According to HSE06 hybrid DFT, Li4Mn(BO3)2 (Pnnm) has a formation enthalpy of -2.3 eV per atom.